Calculated properties

1. gaseous Rh(NH3), name: amminerhodium: ωB97M-V//ωB97X-D3(BJ) (remark: not checked against measurements; unsure, as CCSD(T) disagrees; more diffuse functions might bind the anion more; the ion is at best metastable; a dipole-bound anion wouldn't show in this basis) adiabatic electron affinity -0.01 eV
2. gaseous GeEt3Cl, name: chlorotriethylgermane: B2GP-PLYP-D3(BJ)//ωB97X-D3(BJ) (remark: not checked against measurements; the ion is at best metastable; a dipole-bound anion wouldn't show in this basis) adiabatic electron affinity -0.40 eV
3. gaseous SiMe2(nBu), name: butyldimethylsilicon: PBE0-D3(BJ)//ωB97X-D3(BJ) (remark: this method's mean absolute error is over its lab check's limit) adiabatic electron affinity 0.79 eV
4. gaseous SbBr2, name: antimony dibromide: r²SCAN-D4//ωB97X-D3(BJ) (remark: not checked against measurements; a ground state's spin is unsure) adiabatic electron affinity 1.99 eV, anion vertical detachment energy 3.37 eV
5. gaseous C2F5CN, name: pentafluoropropionitrile: CCSD(T)//ωB97X-D3(BJ) (remark: not checked against measurements) adiabatic electron affinity (the anion is much stretched) 0.27 eV, anion vertical detachment energy (the anion is much stretched) 2.82 eV
6. gaseous Hf(NMe2)3(OH), name: tris(dimethylamido)(hydroxo)hafnium: ωB97M-V//ωB97X-D3(BJ) (remark: not checked against measurements; more diffuse functions might bind the anion more; the ion is at best metastable) adiabatic electron affinity -0.69 eV, anion vertical detachment energy 0.18 eV
7. gaseous CH2CHCH: ωB97M-V//ωB97X-D3(BJ) (remark: not checked against measurements) adiabatic electron affinity 0.86 eV
8. gaseous RuI(CO)2, name: dicarbonyliodoruthenium: ωB97M-V//ωB97X-D3(BJ) (remark: not checked against measurements; unsure, as CCSD(T) disagrees) adiabatic electron affinity 2.60 eV
9. gaseous SiHF2I, name: difluoroiodosilane: r²SCAN-D4//ωB97X-D3(BJ) (remark: not checked against measurements) adiabatic electron affinity 0.65 eV, anion vertical detachment energy 2.49 eV
10. gaseous ZnH(OtBu), name: (tert-butoxo)hydridozinc: CCSD(T)//ωB97X-D3(BJ) (remark: not checked against measurements; the ion is at best metastable) adiabatic electron affinity -0.12 eV, anion vertical detachment energy 0.99 eV
11. gaseous AsH2(NMe2), name: (dimethylamino)arsine: PBE0-D3(BJ)//ωB97X-D3(BJ) (remark: not checked against measurements; the ion is at best metastable) adiabatic electron affinity -0.63 eV, anion vertical detachment energy 0.46 eV
12. gaseous SbH(SMe), name: hydrido(methanethiolato)antimony: ωB97M-V//ωB97X-D3(BJ) (remark: not checked against measurements) adiabatic electron affinity 1.49 eV
13. gaseous ZnMeF, name: fluoro(methyl)zinc: ωB97M-V//ωB97X-D3(BJ) (remark: not checked against measurements; the ion is at best metastable; a dipole-bound anion wouldn't show in this basis) adiabatic electron affinity -0.06 eV
14. gaseous RuOF3, name: trifluorooxoruthenium: r²SCAN-D4//ωB97X-D3(BJ) (remark: not checked against measurements; a ground state's spin is unsure) adiabatic electron affinity 3.00 eV, anion vertical detachment energy 3.24 eV
15. gaseous Ni(NH2)2, name: diamidonickel: B2GP-PLYP-D3(BJ)//ωB97X-D3(BJ) (remark: not checked against measurements; spin-contaminated; a structure keeps a stray imaginary mode) adiabatic electron affinity 1.05 eV, anion vertical detachment energy 1.05 eV
16. gaseous AlMe2Br, name: bromodimethylaluminium: PBE0-D3(BJ)//ωB97X-D3(BJ) (remark: not checked against measurements) adiabatic electron affinity 0.51 eV, anion vertical detachment energy 1.44 eV
17. gaseous Nb(SH)4, name: tetrakis(sulfanyl)niobium: ωB97M-V//ωB97X-D3(BJ) (remark: not checked against measurements; a ground state's spin is unsure) adiabatic electron affinity 1.97 eV, anion vertical detachment energy 2.45 eV
18. gaseous CF3CF=CHF, name: (Z)-1,2,3,3,3-pentafluoropropene: r²SCAN-D4//ωB97X-D3(BJ) (remark: this method's mean absolute error is over its lab check's limit; the ion is twisted about the double bond; the ion is at best metastable) adiabatic electron affinity 0.11 eV
19. gaseous In(CH2tBu)Cl, name: chloro(neopentyl)indium: ωB97M-V//ωB97X-D3(BJ) (remark: not checked against measurements) adiabatic electron affinity 2.12 eV
20. gaseous Co(allyl), name: (allyl)cobalt: PBE0-D3(BJ)//ωB97X-D3(BJ) (remark: not checked against measurements; a ground state's spin is unsure) adiabatic electron affinity 0.78 eV, anion vertical detachment energy 0.89 eV
21. gaseous GaI, name: gallium monoiodide: PBE0-D3(BJ)//ωB97X-D3(BJ) (remark: not checked against measurements) adiabatic electron affinity 0.56 eV
22. gaseous SiF3(OSiMe3), name: trifluoro(trimethylsiloxy)silane: B2GP-PLYP-D3(BJ)//ωB97X-D3(BJ) (remark: not checked against measurements; the ion is at best metastable; a dipole-bound anion wouldn't show in this basis) adiabatic electron affinity -0.75 eV
23. gaseous TaCl3(dmp), name: trichloro(3-dimethylaminopropyl)tantalum: ωB97M-V//ωB97X-D3(BJ) (remark: not checked against measurements) adiabatic electron affinity 1.18 eV
24. gaseous ZnMe(NC4H8), name: methyl(pyrrolidino)zinc: r²SCAN-D4//ωB97X-D3(BJ) (remark: not checked against measurements; the ion is at best metastable) adiabatic electron affinity -0.15 eV, anion vertical detachment energy 0.77 eV